compound & system & theory & remark & result \\
\hline
Zn in place of one Ta atom 0.9 Å below the N-terminated ε-TaN(10-11) surface & - & rev-vdW-DF2 & this method missed its lab check on pure metals & substitutional energy of Zn at the Ta site (μ_Zn and μ_Ta from the pure solids) 2.22 eV; segregation energy relative to the equivalent site 3.3 Å below the surface (negative if this site is favored) -1.25 eV \\
substitutional Au on the Ru site in amorphous Ru$_{80}$P$_{20}$ & site average & RPBE on r2SCAN geometries & not checked against measurements; a learned potential made the glass & ΔE$_{sub}$, reference: bulk Au, bulk Ru 0.83 eV \\
Ru_Ti defect at a depth of 1.3 Å in Si-terminated C49-TiSi$_2$(021) & axes a < c < b & BEEF-vdW on rescaled rev-vdW-DF2 geometries & the same calculation in rev-vdW-DF2 missed its lab check on pure metals; the real surface would probably be partly covered by its own adatoms & substitutional energy of Ru at the Ti site (μ_Ru and μ_Ti from the pure solids) 0.99 eV; segregation energy relative to the equivalent site 4.5 Å below the surface (negative if this site is favored) -0.66 eV \\
Hf_Ni defect at a site 3.4 Å under the (100) surface of ferromagnetically ordered Ni & - & BEEF-vdW on rescaled rev-vdW-DF2 geometries & the same calculation in rev-vdW-DF2 missed its lab check on pure metals & substitution energy of Hf for Ni relative to solid Hf and ferromagnetic bulk Ni -1.20 eV; segregation energy relative to the equivalent site 5.2 Å below the surface (negative if this site is favored) 0.00 eV \\
substitutional Zr impurity at a lattice site 4.4 Å beneath the (110) surface of W & - & BEEF-vdW on rescaled rev-vdW-DF2 geometries & the same calculation in rev-vdW-DF2 missed its lab check on pure metals & substitutional energy of Zr at the W site (μ_Zr and μ_W from the pure solids) -0.01 eV \\
one rhodium atom incorporated on the iridium sublattice of IrSi at 3.5 Å below the silicon-terminated (011) face & c > a > b cell setting & RPBE on rescaled rev-vdW-DF2 geometries & the same calculation in rev-vdW-DF2 missed its lab check on pure metals & substitutional energy of Rh at the Ir site (μ_Rh and μ_Ir from the pure solids) -0.33 eV \\
Sb_Si defect 3.4 Å beneath the Si/Ti-terminated (210) surface of TiSi & a > c > b & rev-vdW-DF2 & this method missed its lab check on pure metals & Sb-on-Si defect formation energy E$_f$ (chemical potentials: gas-phase SbH$_3$ − 3/2 H$_2$ for Sb, elemental solid for Si) 0.45 eV; segregation energy relative to the equivalent site 5.0 Å below the surface (negative if this site is favored) 0.08 eV \\
MnP-type RhSi(011) slab with one Rh-for-Si substitution 2.6 Å from its Si-terminated surface & c > a > b cell setting & BEEF-vdW on rescaled rev-vdW-DF2 geometries & the same calculation in rev-vdW-DF2 missed its lab check on pure metals & substitutional energy of Rh at the Si site (μ_Rh and μ_Si from the pure solids) 2.89 eV; segregation energy relative to the equivalent site 4.2 Å below the surface (negative if this site is favored) -0.27 eV \\
stepped Ru(10$\bar{1}$5) slab with one Ir-for-Ru substitution in its topmost atomic plane & - & rev-vdW-DF2 & this method missed its lab check on pure metals & substitutional energy of Ir at the Ru site (μ_Ir and μ_Ru from the pure solids) -0.30 eV; segregation energy relative to the equivalent site 3.9 Å below the surface (negative if this site is favored) -0.09 eV \\
substitutional Zn on the Cu site in amorphous Cu$_{50}$Zr$_{50}$ & site average & r2SCAN & not checked against measurements; a learned potential made the glass & ΔE$_{sub}$, reference: bulk Zn, bulk Cu -0.15 eV \\
substitutional Nb on the Ta site in amorphous Ta$_{75}$Si$_{25}$ & site average & r2SCAN & not checked against measurements; a learned potential made the glass & ΔE$_{sub}$, reference: bulk Nb, bulk Ta -0.01 eV \\
substitutional H at the W site 1.2 Å below the Si-terminated (112) surface of tetragonal WSi$_2$ & H in a side position in the vacancy, including vacancy formation & rev-vdW-DF2 & this method missed its lab check on pure metals; metastable, as the impurity lies lower away from the site & substitutional formation energy of H on the W site relative to ½ H$_2$(g) and bulk W 2.57 eV; segregation energy relative to the equivalent site 5.1 Å below the surface (negative if this site is favored) -0.71 eV \\
B in place of one Ni atom 1.4 Å below the Al-terminated NiAl(100) surface & B relaxes off the site & BEEF-vdW on rescaled rev-vdW-DF2 geometries & the same calculation in rev-vdW-DF2 missed its lab check on pure metals; the clean slab may be magnetic & B_Ni defect formation energy with chemical potentials from gas-phase BH$_3$ minus 3/2 H$_2$ for B and the ferromagnetic elemental solid for Ni 0.30 eV \\
Ir in place of one Si atom 4.5 Å below the Mo/Si-terminated tetragonal MoSi2(110) surface & - & RPBE on rescaled rev-vdW-DF2 geometries & the same calculation in rev-vdW-DF2 missed its lab check on pure metals & substitutional energy of Ir at the Si site (μ_Ir and μ_Si from the pure solids) 2.73 eV \\
Nb in place of one Cu atom 3.5 Å below the Al-terminated θ-CuAl2(001) surface & - & RPBE on rescaled rev-vdW-DF2 geometries & the same calculation in rev-vdW-DF2 missed its lab check on pure metals; a whole plane shifted sideways, so it may depend on the slab's size & substitutional energy of Nb at the Cu site (μ_Nb and μ_Cu from the pure solids) 1.44 eV \\
substitutional Zr at a top-layer Si site of Ni/Si-terminated NiSi(010) & c > a > b cell setting & BEEF-vdW on rescaled rev-vdW-DF2 geometries & the same calculation in rev-vdW-DF2 missed its lab check on pure metals & substitutional energy of Zr at the Si site (μ_Zr and μ_Si from the pure solids) -0.36 eV; segregation energy relative to the equivalent site 5.0 Å below the surface (negative if this site is favored) -1.26 eV \\
CoAl(110) slab with one S atom substituted at the Co site 0.2 Å below its Al/Co-terminated surface & off-site relaxation of S & r2SCAN+rVV10 on rescaled rev-vdW-DF2 geometries & the same calculation in rev-vdW-DF2 missed its lab check on pure metals; the slab may have a lower magnetic state & E$_{sub}$ (S vs. H$_2$S(g) − H$_2$(g), Co vs. FM solid Co) -1.50 eV; segregation energy relative to the equivalent site 4.1 Å below the surface (negative if this site is favored) -4.64 eV \\
TiN(100) surface with one Ti atom 4.2 Å below it replaced by Ta & - & BEEF-vdW on rescaled rev-vdW-DF2 geometries & the same calculation in rev-vdW-DF2 missed its lab check on pure metals; run without spin, though it may be magnetic & substitutional energy of Ta at the Ti site (μ_Ta and μ_Ti from the pure solids) 1.55 eV \\
substitutional P on the Ti site in amorphous Ru$_{50}$Ti$_{50}$ & site average & r2SCAN & not checked against measurements; a learned potential made the glass; only 1 site gave a value & ΔE$_{sub}$, reference: bulk P, bulk Ti -0.62 eV \\
substitutional La on the Ru site in amorphous Ru$_{37}$Ta$_{37}$N$_{26}$ & site average & PBEsol on r2SCAN geometries & not checked against measurements; a learned potential made the glass; only 2 sites gave a value & ΔE$_{sub}$, reference: bulk La, bulk Ru 1.60 eV \\
substitutional Nb impurity at a lattice site 1.8 Å beneath the (100) surface of Cu & - & rev-vdW-DF2 & this method missed its lab check on pure metals & substitutional energy of Nb at the Cu site (μ_Nb and μ_Cu from the pure solids) 1.04 eV; segregation energy relative to the equivalent site 5.4 Å below the surface (negative if this site is favored) -0.06 eV \\
Zr in place of one Si atom 1.9 Å below the Si-terminated TaSi2(10-12) surface & Zr relaxes off the site & BEEF-vdW on rescaled rev-vdW-DF2 geometries & the same calculation in rev-vdW-DF2 missed its lab check on pure metals; a host atom moved far off its site & substitutional energy of Zr at the Si site (μ_Zr and μ_Si from the pure solids) 1.95 eV; segregation energy relative to the equivalent site 4.2 Å below the surface (negative if this site is favored) 0.13 eV \\
H in place of one Si atom 5.3 Å below the Si-terminated ZrSi2(021) surface & axes c < a < b, H sits at the side of the vacancy, whose formation is included & r2SCAN+rVV10 on rescaled rev-vdW-DF2 geometries & the same calculation in rev-vdW-DF2 missed its lab check on pure metals & substitutional formation energy of H on the Si site relative to ½ H$_2$(g) and bulk Si 2.15 eV \\
δ-Ni$_2$Si(100) slab in which one Ni atom 0.7 Å below the Ni-terminated surface is replaced by Pd & c > a > b cell setting & rev-vdW-DF2 & this method missed its lab check on pure metals; the clean slab may be magnetic & substitution energy of Pd for Ni relative to solid Pd and ferromagnetic bulk Ni -0.20 eV \\